{"formula": "Al (aluminium)", "sg": "No. 225", "case": "Ar–vacancy complex, exposed to Ar at a partial pressure of 1 bar, vacancy population equilibrated, in the absence of compound formation", "xc": "PBEsol on rescaled r2SCAN geometries", "remark": "not checked against measurements", "log₁₀ solubility of Ar (Ar/host atomic ratio) at 100 °C": -69.5, "log₁₀ solubility of Ar (Ar/host atomic ratio) at 400 °C": -41.4, "log₁₀ solubility of Ar (Ar/host atomic ratio) at 800 °C": -28.3}
{"formula": "diffusion of the pair of substitutional Co and a vacancy on Rh sites along the Σ3 (111)[1-10] symmetric tilt grain boundary in CsCl-type RhAl", "xc": "GGA-PBEsol", "remark": "not checked against measurements; a path might leave an antisite behind; may depend on the cell's width", "activation energy for migration along [1-10] [eV]": 2.61, "activation energy for migration along [11-2] [eV]": 2.61, "minimum migration barrier over directions, relative to the bulk value [eV]": -1.01, "migration barrier in the easiest direction minus the bulk's, plus the segregation energy [eV]": -1.23}
{"formula": "polar orthorhombic (Pca21) HfO2 with La on 3.12% of the cation sites, Y on 3.12% of the cation sites and compensating vacancies on 1.56% of the O sites", "case": "stress-free, one quasi-random Hf30LaYO63 cell, uniform polarization reversal with oxygen crossing the cation planes, through Pbcm", "xc": "HSE06 on r2SCAN+rVV10 geometries", "calculated band gap E_g (at the transition state) [eV]": 4.96}
{"formula": "Ru1 Ti1", "sg": "No. 221", "case": "beryllium diffusing by the vacancy mechanism, occupying the Ti lattice site, associated with a missing Ti atom", "xc": "optB86b-vdW on r2SCAN geometries", "remark": "the same calculation in r2SCAN missed its lab check; may not be converged with the cell's size; an upper bound", "E_a for diffusion at constant c_v [eV]": 3.06}
{"formula": "a-GaZnO (Ga:Zn = 2:1)", "case": "Ga atom (neighbours O at 1.86, 1.87, 1.89 and 2.18 Å; H at 1.72 Å; nearest metal Ga at 2.87 Å; 1.72 Å from the defect) at an O vacancy holding one H (charge -1; as H on metal; the missing O was bonded to 2 Ga and 1 Zn; nearest metals Ga at 1.8 Å, Ga at 1.9 Å, Ga at 3.1 Å, Ga at 3.1 Å and Zn at 3.3 Å)", "xc": "HSE06 ΔSCF on r2SCAN geometries", "remark": "not checked against measurements; a learned potential made the glass; metals trap two of the electrons; without the cell's charged background, about 0.2 eV higher per unit of positive charge", "Ga 2p binding energy relative to the average for gallium in the defect-free film [eV]": 0.51}
{"formula": "phosphosilicate glass with one P to eight Si (modelled as Si32P4O74)", "case": "reaction P=O + HCl → P(Cl)-OH of one molecule with one P=O bond, at one 1.45 Å bond picked as typical, with the attacked P bonded to O at 1.45, O at 1.55, O at 1.55 and O at 1.59 Å, and the double bond's O to 1 P", "xc": "r2SCAN+rVV10", "remark": "barely checked against measurements; the glass is a bond-switching model; probably about 0.2 eV too low, to judge by coupled cluster on molecules", "transition-state energy relative to the gas-phase molecule and pristine glass [eV]": 1.16, "activation energy relative to the molecule's lowest-energy state next to the bond [eV]": 1.51}
{"formula": "otherwise H-terminated Si(110)", "case": "band of the bend of SiH bonded to three Si (8 modes per cell) at the reacting site after the step SiCl4(g) → SiCl3* + Cl* (at two bonded surface atoms (bare Si and bare Si)), 1.3 nm² per periodic cell", "xc": "rev-vdW-DF2", "remark": "the product may have lower forms", "intensity-weighted mean harmonic frequency [cm^-1]": 609}
{"formula": "PtAl2 (platinum dialuminide)", "sg": "No. 225", "case": "magnesium diffusing by the vacancy mechanism, occupying the Al lattice site, associated with a missing Al atom", "xc": "r²SCAN", "Bader charge of Mg in the lowest-energy configuration [e]": 1.58, "magnetic moment of the magnesium atom in the minimum-energy configuration [Bohr magnetons]": 0, "defect relaxation volume in the ground state [Å³]": -0.6, "shortest Mg–Pt interatomic distance in the most stable configuration [Å]": 2.62, "shortest Mg–Al interatomic distance in the most stable configuration [Å]": 2.98}